Q: What does r2SCAN give for MnIr3Al2 (P4/mmm) (remark: not the ground state)?
A: The wavenumber of the lowest-lying optical phonon at the Brillouin zone centre (negative if imaginary) is 97.18 cm⁻¹.